{"formula": "monoclinic C₁₂H₈AgN₅O₃", "sg": "C2", "case": "at a pressure of 3 GPa", "xc": "HSE06+D3(BJ)", "calculated band-gap energy [eV]": 3.0}
{"formula": "monoclinic Sn₂NbSe₂S₄", "sg": "C2/m", "case": "biaxial ε∥ = -0.75%, (001) plane", "xc": "HSE06+D3(BJ)", "calculated band-gap energy [eV]": 0.0}
{"formula": "cubic MoNi", "sg": "Pm3̄m", "xc": "HSE12", "calculated band-gap energy [eV]": 0.0}
{"formula": "MgHfO3", "sg": "R-3", "xc": "PBEsol", "calculated band-gap energy [eV]": 5.1}
{"formula": "rutile WO2", "sg": "P42/mnm", "case": "+1% biaxial strain in the (100) plane", "xc": "HSE06", "calculated band-gap energy [eV]": 0.0}
{"formula": "monoclinic GaAu₂LaO₄", "sg": "C2/m", "xc": "GW (G0W0 from r2SCAN)", "calculated band-gap energy [eV]": 2.2}
{"formula": "hexagonal YSi₂", "case": "+3.38% shear, axes [11̄00] and [112̄0]", "xc": "HSE06", "calculated band-gap energy [eV]": 0.0, "measured": "unstrained YSi2 (phase not stated): band gap = 0 eV (metallic, no gap)"}
{"formula": "Hf₂CSe MAX phase", "xc": "WC", "calculated band-gap energy [eV]": 0.0}
{"formula": "KBr3", "sg": "R-3m", "xc": "r2SCAN0", "calculated band-gap energy [eV]": 4.2}
{"formula": "Cu3IrIn8", "sg": "Pm-3m", "case": "at 1.5 GPa", "xc": "r2SCAN+SOC", "calculated band-gap energy [eV]": 0.0}
{"formula": "α-SnO", "sg": "P4/nmm", "case": "+1.2% shear strain between [001] and [110]", "xc": "r2SCAN+D3(BJ)", "remark": "doubtful: the gap is so narrow that the bands may be crossed or inverted", "calculated band-gap energy [eV]": 0.1, "measured": "unstrained SnO (P4/nmm): band gap = 0.7 eV (indirect, optical absorption)"}
{"formula": "monoclinic Bi₂Au₂AgK₂Fr", "sg": "C2/m", "xc": "r2SCAN0", "calculated band-gap energy [eV]": 2.0}